ZrCo₇ (P-6m2) by PBEsol => volume 11.5 Å³/atom
ordered PbS₀.₅Te₀.₅ (R3m), biaxially strained by -0.5% in the (0001) plane by r²SCAN => volume 30.4 Å³/atom
TlAs2 (P6/mmm) by PBEsol => volume 21.9 Å³/atom
Ca₃Ga₃Si₂SbO₁₄ (P321) by MACE-MPA-0+D3(BJ) (machine-learned potential) => volume 12.5 Å³/atom
Sb2Al2NAs3 (P-4m2) by PBEsol => volume 23.5 Å³/atom
In₂B₄PSb₅ (Cm) by PBEsol => volume 21.3 Å³/atom
La₂Cu₂PbSn (P-6m2) by PBEsol => volume 24.5 Å³/atom
In₅BiTe₉ (Cm) by r2SCAN+D3(BJ) => volume 32.5 Å³/atom
ordered ZrAuAl₀.₂₅Ga₀.₇₅ (P-43m), +3% axial strain in the [001] direction by r2SCAN+SOC => volume 20.7 Å³/atom
Mg3Y2CuAu (Amm2) by HSE12s => volume 23.5 Å³/atom
MgZnHfO₄ (Cm) by MACE-MPA-0+D3(BJ) (machine-learned potential) => volume 13.0 Å³/atom
NpP (P6₃/mmc) by r²SCAN (remark: doubtful: it relaxed to a cell whose proportions differ from the given one's by over 8%) => volume 24.9 Å³/atom
MnGeSe₄ (C2/m), AFM, alternating (010) planes by rVV10 => volume 22.1 Å³/atom
Zn₃N₂ (Fmmm) by r²SCAN => volume 11.7 Å³/atom
RnF3 (P21/c) by r2SCAN+D3(BJ) => volume 19.0 Å³/atom
UCd2O5 (C2/c), +2% biaxial strain in the (001) plane by PBEsol => volume 14.6 Å³/atom